r2SCAN ΔSCF predicts that an In atom (neighbours O at 2.02, 2.05, 2.07 and 2.16 Å; nearest metal Zn at 2.84 Å; 2.59 Å from the defect) at an O vacancy (charge +2; the missing O was bonded to 3 In and 1 Zn; nearest metals In at 2.5 Å, In at 2.6 Å, Zn at 2.7 Å, In at 2.9 Å and In at 3.4 Å) in non-crystalline In–Ga–Zn oxide with [In]:[Ga]:[Zn] = 3:1:1 (remark: not checked against measurements; a learned potential made the glass; without the cell's charged background, about 0.2 eV higher per unit of positive charge) has a core-electron binding energy shift ΔCEBE of In 3d from the In mean in the defect-free film of 0.50 eV.
hybrid DFT (HSE06) gives oxygen interstitial in low-density a-InGaZnO4 with a density of 5.53 g cm⁻³ (site whose relaxed q = 0 state is a peroxy group, bonds in Å: first O to Ga 1.87 and Zn 1.95, second O to Zn 1.96 and 2.19) (remark: a learned potential made the glass; not checked against measurements, and a related check on crystals missed; a single hole may be bound too weakly; one site in one model) a transition level ε(1−/2−) measured down from the CBM of 1.61 eV and a transition level ε(1−/2−) measured from the VBM of 1.00 eV.